* CrGe2 (I4/mcm, No. 140): DFT (PBEsol) shear elastic modulus 113 GPa, Young's modulus 273 GPa
* BeS2Sr (I-42d, No. 122): DFT (r2SCAN) ΔHf -1.68 eV/atom
* Ca4O5Zn (I4, No. 79): r²SCANh ε(0) 20.4
* SbScTi (Pnma, No. 62): r²SCAN+rVV10 crystallographic density Dx 5.67 g/cm^3, energy relative to the most stable decomposition products 32 meV atom⁻¹, cohesive energy Ec 4.78 eV/atom, DOS at EF 0.17 per eV per atom
* Cu2S3 (P3m1, No. 156): DFT (r2SCAN) calculated Eg 0.00 eV
* Sc2CoGa (P4/mmm): DFT (r2SCAN) crystallographic density Dx 5.25 g/cm^3, energy relative to the most stable decomposition products -17 meV atom⁻¹, cohesive energy Ec 4.44 eV/atom, DOS at EF 0.40 per eV per atom
* KScTe2 (P6_3/mmc, No. 194): hybrid DFT (HSE06) calculated direct gap Eg^dir 2.28 eV, calculated Eg^SOC 1.31 eV
* CsAuUSe3 (Cmcm): r²SCAN+rVV10 (remark: the magnetic order is undecided) maximum local magnetic moment 2.03 Bohr magnetons, spontaneous magnetization 0.13 T, E(lowest non-FM order) − E(FM) 0.0 meV per magnetic atom
* Li6WN4 (P42/nmc), (102) surface: DFT (r2SCAN) surface energy per unit area 1.06 J/m2
* Ge12Pd3Zr25 (P-31m, No. 162): DFT (r2SCAN) bulk modulus K 128 GPa
* Zn2AuAlTe4 (I-42m): DFT (r2SCAN) ΔHf -0.46 eV/atom
* CaNdRu2Al2B (I4mm): DFT (r2SCAN) (remark: 4f moments left out) net spin moment 0.00 Bohr magnetons per atom
* Hf11SnN16 (P-4): r²SCANh calculated Eg 2.29 eV
* AlCrO3 (R32, No. 155): hybrid DFT (HSE06) calculated direct gap Eg^dir 5.14 eV, crystallographic density Dx 4.66 g/cm^3, energy relative to the most stable decomposition products 19 meV atom⁻¹
* (100) rutile NbO2 surface: DFT (r2SCAN) hydrogen adsorption energy calculated with the r²SCAN functional -0.08 eV
* (101) GeIr2Sb surface (P2_1/m, No. 11): DFT (r2SCAN) work function φ 5.04 eV
* Ag14Co17Mn4O42 (P3, No. 143): r²SCAN+U+rVV10 (remark: the magnetic order is undecided) maximum local magnetic moment 2.64 Bohr magnetons, spontaneous magnetization 0.18 T, E(lowest non-FM order) − E(FM) -5 meV per magnetic atom
* B2Ni (Pmmn, No. 59): DFT-LDA ΔHf -0.02 eV/atom
* (310) Ba4Be4Ge19 surface (I-43m, No. 217): DFT (r2SCAN) (remark: may be polar) surface energy per unit area 1.05 J/m2
* Hg29Li4Mn2Se32 (Cm, No. 8): r²SCAN+rVV10 maximum local magnetic moment 4.25 Bohr magnetons, spontaneous magnetization 0.00 T, E(lowest non-FM order) − E(FM) -8 meV per magnetic atom
* ClCu2O4Ta (P-1, No. 2): r²SCAN+U+rVV10 cell volume per atom 12.8 Å^3/atom
* Cs2W2O7 (Cmce), (010) surface: r²SCAN+U+rVV10 surface energy per unit area 0.28 J/m2
* KNaMg2H6 (R32): DFT (r2SCAN) net spin moment 0.00 Bohr magnetons per atom
* SrO (P63/mmc): a calculation of effective masses (r²SCAN on HSE06's structure, without spin-orbit coupling) magnitude of the exchange splitting of the conduction band edge 0.00 eV, vertical energy gap from the conduction band edge to the next band up 2.67 eV, smallest separation ΔE_min to the next band for near-edge hole states 0.72 eV, hole effective mass in the lightest direction 0.42 m₀, highest hole effective mass in any crystal direction 3.11 m₀, magnitude of the exchange splitting of the valence band edge 0.00 eV